DFT results

Calculations on Pt2NbS6 [C2/m] with HSE06 yield a density of states within about 0.2 eV of the Fermi energy of 0.291 states/eV per atom.
Calculations on Zr3PO [R3] (R3 order with 62% unlike pairs) with optPBE-vdW (remark: doubtful: it includes the strain energy of another functional's geometry) yield an E_form of -1.54 eV/atom.